DFT results

crystal; space group; theory; result
Ba2AgZn3In4; P-4m2; r2SCAN; calculated density 6.65 g/cm3
Y3AuO; Cmcm; r2SCAN; "occupation n_4d per Y atom 2.0; occupied Y 4d band center relative to the Fermi level -1.99 eV; occupation n_5d per Au atom 9.5; occupied Au 5d band center relative to the Fermi level -5.08 eV; occupation n_2p per O atom 4.9; occupied O 2p band center relative to the Fermi level -5.61 eV"
Sr3Ag4Al4; I-43m; r2SCAN; "zz component of the Sr electric-field-gradient tensor in its principal axis system -6.51 ×10²¹ V/m²; η of the EFG at Sr 0.00; abs(C_Q) for Sr 48.0 MHz; highest-frequency Sr NQR line 8.00 MHz; zz component of the Ag electric-field-gradient tensor in its principal axis system -7.47 ×10²¹ V/m²; η of the EFG at Ag 0.00"
Sr2BiRuO6; P21/c; r2SCAN; "second-order elastic constant C11 197 GPa; second-order elastic constant C12 127 GPa; second-order elastic constant C13 89.1 GPa; second-order elastic constant C22 209 GPa; second-order elastic constant C23 82.7 GPa; second-order elastic constant C33 238 GPa"
Y2Pt3AuAl4; P-4m2; r2SCAN; "reflectance (λ = 450 nm) 53 %; reflectance (λ = 550 nm) 62 %; reflectance (λ = 633 nm) 63 %; reflectance (λ = 650 nm) 64 %"
Gd3FeO6; Cmc21; r²SCAN+U; "electron density-of-states effective mass 12 m₀; electron effective density of states (Nc) at 300 K 1.1e+21 per cm³; separation between the lowest conduction band and the next one of the same spin 0.00 eV; absolute energy difference between the majority- and minority-spin conduction band edges 1.10 eV; hole mass 6.4 m₀; effective hole mass for density of states calculations 8.0 m₀"
Mn13Al4Sb2Si2O28; C2/m; r²SCAN+U; magnetic polarization J 0.10 T
Sr3SbAs; Pmmn; r²SCAN+rVV10; "NN Sr–As separation 3.14 Å; NN Sr–Sb separation 3.20 Å"
Ca3LuTi4O12; Pm; r²SCAN+U; "occupation n_5d per Lu atom 1.1; occupied Lu 5d band center relative to the Fermi level -6.08 eV; occupation n_4f per Lu atom 14; occupied Lu 4f band center relative to the Fermi level -5.37 eV; occupation n_3d per Ti atom 2.0; occupied Ti 3d band center relative to the Fermi level -5.99 eV"
KHg2RhF8; P2/m; r2SCAN; "NN Rh–F separation 1.98 Å; NN Hg–F separation 2.28 Å; NN K–F separation 2.59 Å"
Y3Sb2Te; Immm; r²SCAN+rVV10; "second-order elastic constant C44 27.5 GPa; second-order elastic constant C55 72.4 GPa; second-order elastic constant C66 27.6 GPa"
Cs2TiP4O13; P-1; r2SCAN; "electron density-of-states effective mass 11 m₀; electron effective density of states (Nc) at 300 K 9.7e+20 per cm³; energy separation to the next conduction band 0.00 eV; effective hole mass for density of states calculations 26 m₀; effective density of states in the valence band at 300 K 3.3e+21 per cm³; splitting of the top two valence bands 0.00 eV"